Calculated properties

MACE-MPA-0 (machine-learned potential) run on PbBiGaTe₄ (I4̄m2) finished: formation energy per atom = -0.1 eV per atom
GGA-PBEsol run on GaAl3N4 (Pm), Pm order with 38% unlike pairs finished: formation energy per atom = -1.3 eV per atom
DFT-LDA run on AuCuSb (P4/nmm) (remark: doubtful: it includes the strain energy of another functional's geometry) finished: formation energy per atom = 0.0 eV per atom
GGA-PBE run on GaAlSb₂ (Pmn2₁) finished: formation energy per atom = -0.2 eV per atom
GGA-PBEsol run on LuTaO4 (P2/c) (remark: doubtful: it includes the strain energy of another functional's geometry) finished: formation energy per atom = -3.4 eV per atom
SCAN run on Al4C2Si (R3m) (remark: doubtful: it includes the strain energy of another functional's geometry) finished: formation energy per atom = 0.1 eV per atom
SevenNet-l3i5 (machine-learned potential) run on LiAuO₂ (C2/c) finished: formation energy per atom = -0.8 eV per atom
r²SCAN run on Zr₃GeSn₂ (Cm) finished: formation energy per atom = -0.5 eV per atom
MACE-MPA-0 (machine-learned potential) run on MgCuZn2O4 (Cm) finished: formation energy per atom = -1.6 eV per atom
SCAN run on SbS (P6₃/mmc) finished: formation energy per atom = 0.1 eV per atom
GGA-PBE run on Hf₃TiN₄ (Pm3̄m) finished: formation energy per atom = -1.7 eV per atom
MACE-MPA-0 (machine-learned potential) run on PdS (Fm-3m) finished: formation energy per atom = -0.2 eV per atom [experiment: PdS (P42/m): formation enthalpy -75 kJ/mol, or -0.389 eV/atom]
GGA-PBEsol run on Li₂PdBr₄ (P4/mmm) finished: formation energy per atom = -1.0 eV per atom
DFT-LDA run on Ba₂Ru₂N₃F₃ (Fmm2) (remark: doubtful: it includes the strain energy of another functional's geometry) finished: formation energy per atom = -1.5 eV per atom
PBE+U run on EuCdO₂ (P6₃22) finished: formation energy per atom = -2.1 eV per atom
r²SCAN+rVV10 run on HfWTi₂O₈ (Pm) (remark: doubtful: it includes the strain energy of another functional's geometry) finished: formation energy per atom = -3.1 eV per atom